Computed values

Q: What does r²SCAN give for Ti3Nb3GeSi2 [P-62m]?
A: The formation enthalpy is -0.69 eV atom⁻¹.

Task: estimate the r²SCAN result for the Ga_Mn defect in Ge1 In2 Mn1 O6 [R3] (1 in 4) (remark: doubtful: the moment doesn't fit the electron count, so bands are partly filled on this k-mesh).
Answer: total spin moment per cell 15 μB and max. atomic spin moment ms 4.290 μB

Task: estimate the r²SCAN result for the Cd_Mo defect in β-MoB2 [R-3m] (1 in 8).
Answer: DOS within ~0.4 eV of EF 0.241 states/eV per atom

Task: estimate the r²SCAN result for the (110) surface of Ga2GeBi [I-42d] (10.6 Å film).
Answer: DOS within ~0.2 eV of EF 0.376 states/eV per atom